[WC] RuAlGa (Fdd2, no. 43) (remark: doubtful: the gap is so narrow that the bands may be crossed or inverted): calculated band gap = 0.11 eV
[optB88-vdW] In3Sn (I4/mmm, no. 139): calculated band gap = 0.00 eV
[mBEEF] Mg8La(110) surface (I4/mmm, no. 139), 6.8 Å film: calculated band gap = 0.00 eV
[HSEsol] V2Mo3Cr4(10-10) surface (P-3m1, no. 164), 3.6 Å film: calculated band gap = 0.00 eV
[HSE06] Ti8Si (I4/mmm, no. 139): calculated band gap = 0.00 eV
[r²SCAN] Sr2HfTe4(010) surface (Pbam, no. 55), 13.1 Å film: calculated band gap = 1.07 eV
[r²SCAN+D3(BJ)-ATM] ZnGa4As4S (R3m, no. 160): calculated band gap = 1.11 eV
[MS1] PrZnSbO (P4/nmm, no. 129): calculated band gap = 0.00 eV
[HSE06] SrPbZr3O8 (Cm, no. 8): calculated band gap = 4.79 eV
[DSH] ordered Ba0.375Sr0.625S (Amm2, no. 38): calculated band gap = 3.52 eV
[HSE06] Ti2Ge(001) surface (P4/nmm, no. 129), 14.2 Å film: calculated band gap = 0.00 eV
[sX-LDA] Sr3Al2O6(101) surface (I4/mmm, no. 139), 11.0 Å film: calculated band gap = 3.53 eV [lab value: bulk Sr3Al2O6 (Pa-3): band gap 6.3 eV]
[HSE12] Ti2CuAl4(11-20) surface (R3m, no. 160), 7.0 Å film: calculated band gap = 0.00 eV
[PBEsol] La3Bi7, thin film exposing the (010) face, about 13 Å thick, with Sb for the outermost Bi: calculated band gap = 0.00 eV
[LDA] RuRh2Pt6(001) surface (C2/m, no. 12), 7.8 Å film: calculated band gap = 0.00 eV
[HSE06] Cu2CdSiS2Se2(110) surface (Fmm2, no. 42), 5.5 Å film: calculated band gap = 2.43 eV